Simulation summary

* polar o-HfO₂ co-doped on the cation sublattice with Ca (3.12%) and Ta (6.25%), zero stress, single Hf₂₉Ta₂CaO₆₄ SQS, lowest-energy unconstrained switching path found, 32 f.u. reversed: GGA-PBEsol (remark: not checked against measurements) energy barrier for polarization reversal 56.2 meV per formula unit
* wurtzite GaN co-doped with Zn (16.7% of cation sites) and Sn (16.7% of cation sites), zero pressure, single Ga₃₂Zn₈Sn₈N₄₈ SQS realization, uniform (no nucleation or domain walls) switching through the layered hexagonal structure: r2SCAN+rVV10 (remark: not checked against measurements) energy barrier for polarization reversal 388.4 meV per formula unit, relative energy of the reversed state (initial state = 0, dopants not redistributed) -2.9 meV per formula unit, spontaneous polarisation along c, taken as half the switched charge 128.5 μC/cm2
* polar o-Hf₀.₅Zr₀.₅O₂ co-doped on the cation sublattice with Y (6.25%) and Ta (6.25%), (001)-oriented film at -2% biaxial strain, single Hf₁₄Zr₁₄Y₂Ta₂O₆₄ special quasirandom structure, lowest unconstrained polarization-switching path found for 32 formula units: HSE06 on r2SCAN+rVV10 geometries (remark: not checked against measurements; the path passes a structure below both polar states) energy barrier for polarization reversal 35.8 meV per formula unit
* wurtzite Zn₀.₆₇Mg₀.₃₃O with 2.08% of the anions replaced by S, zero pressure, single Zn₃₂Mg₁₆O₄₇S SQS realization, uniform (no nucleation or domain walls) switching through the layered hexagonal structure: r²SCAN (remark: not checked against measurements) energy barrier for polarization reversal 71.1 meV per formula unit, relative energy of the reversed state (initial state = 0, dopants not redistributed) 7.5 meV per formula unit, spontaneous polarisation along c, taken as half the switched charge 81.0 μC/cm2
* O-deficient orthorhombic Pca2_1 Hf₀.₅Zr₀.₅O₂ with uncompensated vacancies on 1.56% of the O sites, ε = -2% (biaxial), (111) film, Hf₁₆Zr₁₆O₆₃ SQS supercell, uniform P reversal along the tetragonal-mediated path: GGA-PBEsol (remark: not checked against measurements) energy barrier for polarization reversal 51.3 meV per formula unit, relative energy of the reversed state (initial state = 0, dopants not redistributed) 2.5 meV per formula unit, spontaneous polarisation along c, taken as half the switched charge 59.3 μC/cm2
* wurtzite AlN co-doped with Li (12.5% of cation sites) and Si (25% of cation sites), zero stress, single Al₃₀Si₁₂Li₆N₄₈ SQS, lowest-energy unconstrained switching path found, 48 f.u. reversed: DFT-LDA (remark: not checked against measurements) energy barrier for polarization reversal 88.6 meV per formula unit
* wurtzite AlN co-doped with Be (8.33% of cation sites) and Si (8.33% of cation sites), zero stress, single Al₄₀Be₄Si₄N₄₈ SQS, lowest-energy unconstrained switching path found, 48 f.u. reversed: HSE06 on r2SCAN+rVV10 geometries (remark: not checked against measurements) energy barrier for polarization reversal 75.1 meV per formula unit
* vacancy-compensated Er-doped Pca2₁ Hf₀.₅Zr₀.₅O₂, Er on 6.25% of cation sites and vacancies on 1.56% of O sites, ε = 0% (biaxial), (001) film, Hf₁₅Zr₁₅Er₂O₆₃ SQS supercell, uniform P reversal along the tetragonal-mediated path: GGA-PBEsol (remark: not checked against measurements) energy barrier for polarization reversal 45.6 meV per formula unit, relative energy of the reversed state (initial state = 0, dopants not redistributed) 13.5 meV per formula unit, spontaneous polarisation along c, taken as half the switched charge 49.5 μC/cm2
* vacancy-compensated Be-doped Pca2₁ Hf₀.₅Zr₀.₅O₂, Be on 3.12% of cation sites and vacancies on 1.56% of O sites, (001)-oriented film at 0% biaxial strain, single Zr₁₆Hf₁₅BeO₆₃ special quasirandom structure, lowest unconstrained polarization-switching path found for 32 formula units: GGA-PBEsol (remark: not checked against measurements) energy barrier for polarization reversal 27.1 meV per formula unit
* wurtzite ZnO:Li (8.33% of cation sites) with compensating O vacancies (4.17% of O sites), zero pressure, single Zn₄₄Li₄O₄₆ SQS realization, uniform (no nucleation or domain walls) switching through the layered hexagonal structure: DFT-LDA (remark: not checked against measurements) energy barrier for polarization reversal 94.8 meV per formula unit, relative energy of the reversed state (initial state = 0, dopants not redistributed) 17.4 meV per formula unit, spontaneous polarisation along c, taken as half the switched charge 84.1 μC/cm2
* polar o-HfO₂ co-doped on the cation sublattice with Sr (3.12%) and Nb (6.25%), zero stress, single Hf₂₉Nb₂SrO₆₄ SQS, lowest-energy unconstrained switching path found, 32 f.u. reversed: HSE06 on r2SCAN+rVV10 geometries (remark: not checked against measurements) energy barrier for polarization reversal 65.5 meV per formula unit
* O-deficient orthorhombic Pca2_1 ZrO₂ with uncompensated vacancies on 1.56% of the O sites, (111) film at -2% biaxial strain (Zr₃₂O₆₃ cell), uniform switching through the Pbcm phase, oxygen moving across the cation layers: r²SCAN (remark: not checked against measurements) energy barrier for polarization reversal 117.7 meV per formula unit, relative energy of the reversed state (initial state = 0, dopants not redistributed) 0.4 meV per formula unit, spontaneous polarisation along c, taken as half the switched charge 64.6 μC/cm2